Calculated properties

| crystal | space group | case | theory | remark | result |
|---|---|---|---|---|---|
| YAsS | Pnma | (010) surface, 7.5 Å film | DFT-r2SCAN | - | electron affinity 4.48 eV |
| MgLaSb₂ | P4/nmm | neutral La interstitial, 64-atom cell | DFT-r2SCAN | - | greatest distance moved by any host atom 0.531 Å |
| (001)-oriented CoCu₂ surface | I4/mmm | 16.5 Å film | DFT-PBEsol | - | net magnetic moment μ 0.54 μB/atom |
| ScCu₂O₄ | C2/c | Zr incorporated on the Sc sublattice, 1 in 4 | DFT-HSE06 | - | total magnetic moment per cell 5 μB; largest single-site spin moment (m_max) 0.682 μB |
| (100)-oriented BaInP surface | Pnma | 11.4 Å film | SG4 | - | DOS within ~0.2 eV of E_F 0.438 states/eV per atom |
| Ti₅TaSb₂ | P4̄m2 | neutral Ti on the Ta site, 32-atom cell, from the pure elements | r2SCAN+SOC | doubtful: it includes the strain energy of another functional's geometry | ΔE_f -0.44 eV |
| OsRuRh₈ | P2/m | - | DFT-r2SCAN | - | average distance from Ru to its 12 nearest neighbors 2.676 Å; average distance from Os to its 12 nearest neighbors 2.674 Å |
| Ta₂₃TiAl₆C₁₈ | P31m | - | DFT-HSE06 | - | DOS within ~0.4 eV of E_F 0.256 states/eV per atom |
| ScAgGa | P31m | - | HSE12s | - | DOS within ~0.4 eV of E_F 0.344 states/eV per atom |
| Co₂TeO₃Cl₂ | P2₁/m | 2D form, 1 layer | HISS | - | largest single-site spin moment (m_max) 2.692 μB |
| CdTaNbO₆ | Cm | - | DFT-r2SCAN | doubtful | conduction-band effective mass 2.81 m0 |
| TiRh₃ | Pm3̄m | Nb incorporated on the Ti sublattice, 1 in 8 | MACE-MPA-0 (machine-learned potential) | - | energy of substitution 0.31 eV |
| Al₂SnWO₈ | Cm | Sb incorporated on the Sn sublattice, 1 in 4 | DFT-r2SCAN | - | energy of substitution 1.15 eV |
| (001)-oriented Pt₄AuSn surface | P2₁/m | 6.9 Å film | r2SCAN+SOC | doubtful: it includes the strain energy of another functional's geometry | E_surf 1.07 J m⁻² |
| Ti₂Ni | - | slab model of the (101) surface, about 14 Å thick ({310} on the underlying cubic axes), with Nb for the outermost Ti | DFT-r2SCAN | - | DOS within ~0.2 eV of E_F 0.853 states/eV per atom |
| LaCuAl3 | Fmm2 | - | DFT-PBEsol | - | B_0 88 GPa |